hexagonal Sc6IrSb2(10-10) (space group P-62m, hexagonal) (19.8 Å thick film) was studied in PET-OMAD-S (machine-learned potential), where its surface energy equals 1.07 J/m2.
monoclinic Ta5Pt(1 0 0) (space group C2/m, monoclinic) (19.3 Å thick film) was studied in EAM (force field), where its surface energy equals 2.54 J/m2.